{"compound": "La₂O₃(0001) (hexagonal, hydroxylated, 10.0 OH/nm²)", "system": "O atom (in C3H7AlO; bonded to C and Al) of the adsorbed product of the step O-H* + O-AlMe(OiPr)* → (O)2Al(OiPr)* + CH4 (earlier: AlMe2(OiPr) monomer binds at O-H and loses Me as CH4), θ = 0.83 nm⁻²", "method": "HSE06 ΔSCF on r2SCAN+rVV10 geometries", "remark": "not checked against measurements; one of several forms of this termination; the surface is metastable, as it has a lower form; the product may have lower forms; a little less sure, as it converged slowly", "core-level O 1s binding-energy shift (relative to O bonded to C and Al in gaseous AlMe2(OiPr)) [eV]": -1.80}
{"compound": "amorphous gallium-zinc oxide (1:1 Ga:Zn)", "system": "O atom (neighbours Ga at 1.83 Å (which has 4 O), Zn at 1.94 Å (4 O), Zn at 1.99 Å (4 O)), no defects, quench #7", "method": "LAK ΔSCF on r2SCAN geometries", "remark": "not checked against measurements; a learned potential made the glass", "core-level O 1s binding-energy shift (relative to its element's mean in the defect-free film) [eV]": -0.33}
{"compound": "amorphous indium-gallium oxide (1:1 In:Ga)", "system": "O atom (of a hydroxyl; neighbours In at 2.11 Å (which has 5 O), In at 2.12 Å (6 O); H at 0.973 Å; 0.97 Å from the defect) at interstitial H (charge +1; as a hydroxyl; nearest metals In at 2.7 Å, In at 2.7 Å, In at 2.8 Å, Ga at 3.0 Å and Ga at 3.4 Å)", "method": "HSE06 ΔSCF on r2SCAN geometries", "remark": "a learned potential made the glass; without the cell's charged background, about 0.2 eV higher per unit of positive charge", "core-level O 1s binding-energy shift (relative to its element's mean in the defect-free film) [eV]": 1.17}
{"compound": "a-SiO₂ between two Ru(0001) contacts (1.1 extra O/nm²)", "system": "O atom (bonded to 1 Si at 1.60 Å and 1 Ti at 1.85 Å with an angle of 140°; bonded to the added Ti; 3.4 Å into the amorphous SiO2 from the electrode's outer plane) at Ti on Si's site (2.6 Å into the amorphous SiO2 from the electrode's outer plane) in a stack", "method": "LAK ΔSCF on r2SCAN geometries", "remark": "atoms' shifts narrowly missed their lab check; one small model of the interface; the shift's zero is unsure by a few tenths of an eV", "core-level O 1s binding-energy shift (relative to the mean line 3 to 5.5 Å from the metal in the amorphous SiO2 without the defect) [eV]": -1.48}
{"compound": "monoclinic ZrO₂(001) hydroxylated to 7.5 bridged OH groups/nm²", "system": "O atom (in C6H17HfN2O; bonded to H and Hf, and to Zr of the surface) of the adsorbed product of the step O-Hf(NEtMe)3* + H2O → O-Hf(NEtMe)2(OH)* + HNEtMe (earlier: Hf(NEtMe)4 binds at O-H and loses NEtMe as HNEtMe), θ = 0.93 nm⁻²", "method": "PBEsol ΔSCF on r2SCAN+rVV10 geometries", "remark": "not checked against measurements; the product may have lower forms", "core-level O 1s binding-energy shift (relative to O bonded to 2 H in gaseous H2O) [eV]": -3.21}
{"compound": "hydroxylated rutile SnO2(110), with 4.7 terminal OH and 4.7 bridging OH per nm²", "system": "O atom (in CH3O3S; bonded to S; accepting an H bond from O; one of 2 alike) of the adsorbed product of the step OH* + MeSO3H → O3SMe* + H2O, coverage 0.78 per nm²", "method": "PBEsol ΔSCF on r2SCAN+rVV10 geometries", "remark": "not checked against measurements; the product may have lower forms", "core-level O 1s binding-energy shift (relative to O bonded to S in gaseous MeSO3H) [eV]": -1.53}
{"compound": "amorphous In-Zn oxide (In:Zn = 2:1)", "system": "O atom (neighbours In at 2.13 Å (which has 6 O), In at 2.17 Å (6 O), In at 2.17 Å (5 O); 2.62 Å from the defect) at an O vacancy holding two H (charge 0; as two H on metals; the missing O was bonded to 2 In and 2 Zn; nearest metals Zn at 2.1 Å, In at 2.3 Å, In at 2.5 Å, In at 3.0 Å and Zn at 3.3 Å)", "method": "LAK ΔSCF on r2SCAN geometries", "remark": "not checked against measurements; a learned potential made the glass; includes a lasting rearrangement of the glass", "core-level O 1s binding-energy shift (relative to its element's mean in the defect-free film) [eV]": -0.86}
{"compound": "amorphous In-Ga-Zn-O (In:Ga:Zn = 1:4:1)", "system": "O atom (neighbours Ga at 1.88 Å (which has 3 O), Zn at 1.92 Å (4 O), In at 2.09 Å (5 O); 2.92 Å from the defect) at an O vacancy (charge 0; the missing O was bonded to 3 Ga and 1 Zn; nearest metals Ga at 1.4 Å, Ga at 1.8 Å, Ga at 2.4 Å, Zn at 2.5 Å and Ga at 3.7 Å)", "method": "HSE06 ΔSCF on r2SCAN geometries", "remark": "not checked against measurements; a learned potential made the glass", "core-level O 1s binding-energy shift (relative to its element's mean in the defect-free film) [eV]": -0.54}
{"compound": "amorphous InGaZnO4 (cooled at 270 K/ps)", "system": "O atom (neighbours Ga at 1.91 Å (which has 5 O), Ga at 1.91 Å (5 O), In at 2.20 Å (5 O); 3.59 Å from the defect) at an O vacancy with one H 3.6 Å away (charge -1; as H on metal; the missing O was bonded to 2 In and 1 Ga; the metals nearest to the vacant site are Zn at 1.5 Å, In at 1.9 Å, Zn at 2.1 Å, Zn at 2.6 Å and Ga at 3.0 Å)", "method": "HSE06 ΔSCF on r2SCAN geometries", "remark": "not checked against measurements; a learned potential made the glass; metals trap two of the electrons, and in HSE06 such forms are almost never as stable as charge +1; includes a lasting rearrangement of the glass; without the cell's charged background, about 0.2 eV higher per unit of positive charge", "core-level O 1s binding-energy shift (relative to its element's mean in the defect-free film) [eV]": -0.23}
{"compound": "a-SiO₂ between two TiN(001) contacts (1.7 extra O/nm²)", "system": "O atom (bonded to 2 Si at 1.68 to 1.71 Å and 1 Ti at 2.54 Å; 2.3 Å from the defect's centre; 2.3 Å into the amorphous SiO2 from the electrode's outer plane) at an O vacancy (2.0 Å into the amorphous SiO2 from the electrode's outer plane) in a stack", "method": "r2SCAN ΔSCF", "remark": "atoms' shifts narrowly missed their lab check; one small model of the interface; the shift's zero is unsure by a few tenths of an eV", "core-level O 1s binding-energy shift (relative to the mean line 3 to 5.5 Å from the metal in the amorphous SiO2 without the defect) [eV]": -0.21}
{"compound": "aminated m-HfO₂(001) (3.8 μ-NH₂ nm⁻², 3.8 μ-OH nm⁻²)", "system": "O atom (bonded to C) of intact adsorbed CO, θ = 0.95 nm⁻²", "method": "r2SCAN ΔSCF on r2SCAN+rVV10 geometries", "remark": "not checked against measurements; the surface is metastable, as it has a lower form; less sure, as electrons probably drifted into a level that the hole pulls down", "core-level O 1s binding-energy shift (relative to O bonded to C in gaseous CO) [eV]": -2.92, "final-state (screening) part of the O 1s shift (relative to O bonded to C in gaseous CO) [eV]": -3.17}
{"compound": "amorphous In-Zn oxide (In:Zn = 1:1)", "system": "O atom (neighbours Zn at 1.92 Å (which has 4 O), Zn at 1.98 Å (4 O), In at 2.12 Å (5 O), In at 2.53 Å (5 O); 2.38 Å from the defect) at an O vacancy with one H 4.1 Å away (charge -1; as H on metal; the missing O was bonded to 2 In and 2 Zn; the metals nearest to the vacant site are Zn at 1.6 Å, In at 1.8 Å, In at 2.5 Å, In at 3.1 Å and Zn at 3.3 Å)", "method": "HSE06 ΔSCF on r2SCAN geometries", "remark": "not checked against measurements; a learned potential made the glass; metals trap two of the electrons, and in HSE06 such forms are almost never as stable as charge +1; without the cell's charged background, about 0.2 eV higher per unit of positive charge", "core-level O 1s binding-energy shift (relative to its element's mean in the defect-free film) [eV]": -0.55}
{"compound": "amorphous Al2O3 on amorphous SiO2", "system": "O atom (bonded to 2 Si at 1.69 to 1.73 Å and 1 Al at 1.92 Å; 5.0 Å from the defect's centre; 2.6 Å into the amorphous SiO2 from the interface) at an O vacancy (charge +2; 0.5 Å into the amorphous Al2O3 from the interface) in a stack", "method": "r2SCAN ΔSCF on HSE06 geometries", "remark": "atoms' shifts narrowly missed their lab check; one small model of the interface; includes a wider rearrangement of the stack", "core-level O 1s binding-energy shift (relative to the same atom without the defect) [eV]": 2.30}
{"compound": "amorphous HfO2 on amorphous InGaZn4O7", "system": "O atom (bonded to 1 Ga at 1.84 Å, 1 Zn at 1.99 Å and 1 In at 2.15 Å; 2.0 Å from the defect's centre; 1.9 Å into the amorphous InGaZn4O7 from the interface) at a Zn vacancy with added H (charge -1; 1.4 Å into the amorphous InGaZn4O7 from the interface) in a stack", "method": "HSE06 ΔSCF", "remark": "atoms' shifts narrowly missed their lab check; one small model of the interface; includes a wider rearrangement of the stack; the passivant doesn't stay bonded at the defect", "core-level O 1s binding-energy shift (relative to the mean line inside the amorphous InGaZn4O7 without the defect) [eV]": -0.11}
{"compound": "4H-SiC(11-20)/SiO₂ interface structure", "system": "O atom (bonded to 3 Si at 1.82 to 1.84 Å; 0.3 Å from the defect's centre; 2.5 Å into the 4H-SiC from the interface) at a C vacancy (charge +1; spin moment 1 μB; 2.2 Å into the 4H-SiC from the interface) in a stack", "method": "HSE06 ΔSCF", "remark": "atoms' shifts narrowly missed their lab check; one small model of the interface; the mean of any spin-split line; atoms move off their sites; includes this model's interface dipole", "core-level O 1s binding-energy shift (relative to the mean line inside the amorphous SiO2 without the defect) [eV]": 1.32}
{"compound": "HfO₂/SiO₂ on s-Si₀.₇₅Ge₀.₂₅(001) (pseudomorphic to Si)", "system": "O atom (bonded to 2 Si at 1.61 to 1.64 Å with an angle of 128°; 3.8 Å from the defect's centre; 0.9 Å into the amorphous SiO2 from the Si0.75Ge0.25/SiO2 interface at the channel's upper face) at P on Si's site with added H (charge 0; 1.9 Å into the Si0.75Ge0.25 from the Si0.75Ge0.25/SiO2 interface at the channel's upper face) in a stack", "method": "PBEsol ΔSCF on HSE06 geometries", "remark": "atoms' shifts narrowly missed their lab check; one small model of the interface; the alloy is an ordered stand-in", "core-level O 1s binding-energy shift (relative to the same atom without the defect) [eV]": -0.15, "initial-state part of the O 1s shift (relative to the same atom without the defect) [eV]": -0.10, "final-state (screening) part of the O 1s shift (relative to the same atom without the defect) [eV]": -0.05}
{"compound": "bixbyite indium oxide", "space_group": "Ia-3, no. 206", "system": "zinc–aluminum complex (ZnIn–AlIn), charge -1, on the In site with 6 O at 2.18 Å and the In site with 6 O at 2.13 to 2.23 Å, atom: O with 1 Al at 1.92 Å, 2 In at 2.12 to 2.19 Å and 1 Zn at 2.35 Å, 1.9 Å from the defect", "method": "r2SCAN ΔSCF", "remark": "such values missed their lab check", "core-level O 1s binding-energy shift (relative to the perfect crystal) [eV]": -0.85, "initial-state part of the O 1s shift (relative to the perfect crystal) [eV]": -1.00, "final-state (screening) part of the O 1s shift (relative to the perfect crystal) [eV]": 0.15}
{"compound": "α-tin monoxide", "space_group": "P4/nmm, no. 129", "system": "hydrogen–fluorine complex (Hᵢ–F_O), charge 0, atom: O with 4 Sn at 2.20 to 2.30 Å and 1 F at 2.80 Å, 2.6 Å from the defect", "method": "PBEsol ΔSCF on r2SCAN geometries", "remark": "such values missed their lab check", "core-level O 1s binding-energy shift (relative to the perfect crystal) [eV]": 0.00}
{"compound": "clean Pd(111)", "system": "O atom (bonded to 3 Pd of the surface) of reacted O3 (split into O2 (on Pd) and O (on Pd)), θ = 0.95 nm⁻²", "method": "r2SCAN ΔSCF on r2SCAN+rVV10 geometries", "remark": "not checked against measurements; other products may be lower", "core-level O 1s binding-energy shift (relative to O bonded to O in gaseous O3, after adding the adsorbate-free surface's work function) [eV]": -7.06, "initial-state part of the O 1s shift (relative to O bonded to O in gaseous O3, after adding the adsorbate-free surface's work function) [eV]": -1.35, "final-state (screening) part of the O 1s shift (relative to O bonded to O in gaseous O3, after adding the adsorbate-free surface's work function) [eV]": -5.71}
{"compound": "a-HfO₂ on a-InGaZnO₄", "system": "O atom (bonded to 1 In at 2.14 Å and 3 Hf at 2.21 to 2.40 Å; 1.5 Å into the amorphous HfO2 from the interface) in a stack", "method": "PBEsol ΔSCF on HSE06 geometries", "remark": "atoms' shifts narrowly missed their lab check; one small model of the interface", "core-level O 1s binding-energy shift (relative to the mean line inside the amorphous HfO2) [eV]": 0.59, "initial-state part of the O 1s shift (relative to the mean line inside the amorphous HfO2) [eV]": 0.78, "final-state (screening) part of the O 1s shift (relative to the mean line inside the amorphous HfO2) [eV]": -0.19}
{"compound": "a-Hf₀.₅Zr₀.₅O₂ on a-SiO₂", "system": "O atom (bonded to 1 H at 0.96 Å, 1 Si at 1.68 Å and 1 Hf at 2.24 Å; bonded to the added H; 1.6 Å into the amorphous SiO2 from the interface) at interstitial H (charge +1; 2.0 Å into the amorphous SiO2 from the interface) in a stack", "method": "HSE06 ΔSCF", "remark": "atoms' shifts narrowly missed their lab check; one small model of the interface; not converged with the cell's size", "core-level O 1s binding-energy shift (relative to the same atom without the defect) [eV]": 3.62}
{"compound": "amorphous In-Zn oxide (In:Zn = 1:3)", "system": "O atom (neighbours Zn at 1.95 Å (which has 4 O), Zn at 2.05 Å (5 O), In at 2.14 Å (4 O), In at 2.27 Å (6 O); 1.93 Å from the defect) at an O vacancy (charge +2; the missing O was bonded to 1 In and 3 Zn; nearest metals Zn at 2.3 Å, In at 2.3 Å, Zn at 2.6 Å, Zn at 2.7 Å and Zn at 2.7 Å)", "method": "r2SCAN ΔSCF", "remark": "not checked against measurements; a learned potential made the glass; without the cell's charged background, about 0.2 eV higher per unit of positive charge", "core-level O 1s binding-energy shift (relative to its element's mean in the defect-free film) [eV]": 0.35}
{"compound": "clean a-Al₂O₃ slab", "system": "O atom (in C2H3O2; bonded to C; accepting an H bond from O) of reacted acetic acid (split into C2H3O2 (on Al) and H (on O)), θ = 0.90 nm⁻²", "method": "PBEsol ΔSCF on r2SCAN+rVV10 geometries", "remark": "not checked against measurements; one small patch, and a learned potential made the glass; other products may be lower", "core-level O 1s binding-energy shift (relative to O bonded to C in gaseous AcOH) [eV]": -0.63}
{"compound": "quartz (silica)", "space_group": "P3₂21, no. 154", "system": "sulfur–hafnium complex (SO–HfSi), charge 0, atom: O with 1 Si at 1.60 Å and 1 Hf at 1.92 Å, 1.9 Å from the defect", "method": "r2SCAN ΔSCF", "remark": "such values missed their lab check", "core-level O 1s binding-energy shift (relative to the perfect crystal) [eV]": -0.99, "initial-state part of the O 1s shift (relative to the perfect crystal) [eV]": -0.34, "final-state (screening) part of the O 1s shift (relative to the perfect crystal) [eV]": -0.65}
{"compound": "wurtzite BeO", "space_group": "P63mc", "system": "B on Be's site next to interstitial H, charge -2, atom: O with 3 Be at 1.57 to 1.67 Å and 1 B at 1.59 Å, 1.6 Å from the defect", "method": "HSE06 ΔSCF on r2SCAN geometries", "remark": "such values missed their lab check", "core-level O 1s binding-energy shift (relative to the perfect crystal) [eV]": -1.19}
{"compound": "monoclinic HfO2(001) on amorphous SiO2", "system": "O atom (bonded to 1 Si at 1.59 Å and 1 Hf at 1.96 Å with an angle of 154°; 3.2 Å from the defect's centre; 1.5 Å into the amorphous SiO2 from the interface) at an O vacancy with added 2 H (charge 0; 1.2 Å into the monoclinic HfO2 from the interface) in a stack", "method": "r2SCAN ΔSCF on HSE06 geometries", "remark": "atoms' shifts narrowly missed their lab check; one small model of the interface", "core-level O 1s binding-energy shift (relative to the same atom without the defect) [eV]": 0.10}
{"compound": "a-Al₂O₃ on a-In₃GaZn₂O₈", "system": "O atom (bonded to 2 Al at 1.84 to 2.01 Å and 2 In at 2.06 to 2.29 Å; 4.4 Å from the defect's centre; 0.6 Å into the amorphous In3GaZn2O8 from the interface) at an O vacancy (charge +2; 1.2 Å into the amorphous Al2O3 from the interface) in a stack", "method": "HSE06 ΔSCF", "remark": "atoms' shifts narrowly missed their lab check; one small model of the interface; includes a wider rearrangement of the stack", "core-level O 1s binding-energy shift (relative to the same atom without the defect) [eV]": 1.29}
{"compound": "a-HfO₂ on monolayer WSe₂", "system": "O atom (bonded to 3 Hf at 2.14 to 2.23 Å; 5.1 Å from the defect's centre; 2.8 Å into the amorphous HfO2 from the interface) at interstitial H (charge -1; 1.2 Å into the amorphous HfO2 from the interface) in a stack", "method": "HSE06 ΔSCF on HSE06+D3(BJ) geometries", "remark": "atoms' shifts narrowly missed their lab check; one small model of the interface", "core-level O 1s binding-energy shift (relative to the mean line inside the amorphous HfO2 without the defect) [eV]": -0.44}
{"compound": "amorphous In-Ga-Zn oxide (In:Ga:Zn = 1:2:1)", "system": "O atom (neighbours Ga at 1.88 Å (which has 4 O), Zn at 2.00 Å (4 O), Zn at 2.06 Å (4 O), In at 2.37 Å (7 O)), defect-free, quenched sample 5", "method": "r2SCAN ΔSCF", "remark": "not checked against measurements; a learned potential made the glass", "core-level O 1s binding-energy shift (relative to its element's mean in the defect-free film) [eV]": -0.30}
{"compound": "amorphous In-Ga-Zn-O (In:Ga:Zn = 2:1:3)", "system": "O atom (neighbours Zn at 1.96 Å (which has 5 O), Zn at 2.06 Å (4 O), In at 2.17 Å (5 O), In at 2.31 Å (5 O)), no defects, quench #7", "method": "HSE06 ΔSCF on r2SCAN geometries", "remark": "not checked against measurements; a learned potential made the glass", "core-level O 1s binding-energy shift (relative to its element's mean in the defect-free film) [eV]": 0.19}
{"compound": "amorphous In-Ga-Zn oxide (In:Ga:Zn = 10:1:1)", "system": "O atom (of a hydroxyl; neighbours Zn at 2.09 Å (which has 5 O), In at 2.20 Å (6 O), In at 2.29 Å (5 O); H at 0.969 Å; 0.97 Å from the defect) at interstitial H (charge -1; as a hydroxyl; nearest metals Zn at 2.5 Å, In at 2.6 Å, In at 2.8 Å, In at 2.9 Å and In at 3.3 Å)", "method": "LAK ΔSCF on r2SCAN geometries", "remark": "a learned potential made the glass; it may ionize in a larger cell; metals trap two of the electrons, and in HSE06 such forms are almost never as stable as charge +1; without the cell's charged background, about 0.2 eV higher per unit of positive charge", "core-level O 1s binding-energy shift (relative to its element's mean in the defect-free film) [eV]": 1.55}
{"compound": "a-Al₂O₃ on a-InGaZn₄O₇", "system": "O atom (bonded to 3 Al at 1.74 to 1.96 Å; 2.8 Å from the defect's centre; 2.2 Å into the amorphous Al2O3 from the interface) at an O vacancy with added S (charge 0; 0.1 Å into the amorphous Al2O3 from the interface) in a stack", "method": "r2SCAN ΔSCF on HSE06 geometries", "remark": "atoms' shifts narrowly missed their lab check; one small model of the interface; includes a wider rearrangement of the stack", "core-level O 1s binding-energy shift (relative to the mean line inside the amorphous Al2O3 without the defect) [eV]": -0.77}